Simulation summary

monoclinic P21/c phase of ZrO$_{2}$ with 3.12% of the O atoms removed for charge compensation and 12.5% of the cations replaced by La, layer by layer, in adjacent cation planes normal to the b axis of the ferroelectric phase, Zr$_{28}$La$_{4}$O$_{62}$ cell at its equilibrium lattice parameters / HSE06 on r2SCAN+rVV10 geometries (remark: not checked against measurements) / ΔE$_{HOMO}$ relative to the polar Pca2_1 phase, aligned at the anions: -0.08 eV / ΔE$_{CBM}$ vs polar Pca21 phase (anion alignment): -0.22 eV
the gas-phase dissociative ionization e⁻ + Mo(CO)5(PH3) → Mo(CO)4(PH3) + CO⁺ + 2 e⁻ / B2GP-PLYP-D3(BJ)//ωB97X-D3(BJ) (remark: not checked against measurements) / thermochemical threshold E$_{th}$(0 K): 15.81 eV
the reaction Ni(CO)4* → Ni(CO)3* + CO* on Al/Ni-terminated NiAl(110) precovered with 2.1 C2H5 per nm², 0.94 nm² cell / r2SCAN+rVV10//rev-vdW-DF2 (remark: the same calculation in rev-vdW-DF2 missed its lab check on clean surfaces' barriers; an adsorbed state may be short-lived; no saddle was found on the path) / peak energy of the proposed reaction pathway with respect to the adsorbed reactant: 0.01 eV
atomic H adsorbed on diamond(111), with one H on each top C atom, coverage of 1.14 nm⁻² / RPBE-D3//r2SCAN+rVV10 (remark: not checked against measurements) / E$_{slab}$+ads − E$_{slab}$ − E$_{ads}$,free: -0.04 eV / E$_{ad}$ referenced to 0.5 H$_{2}$: 2.24 eV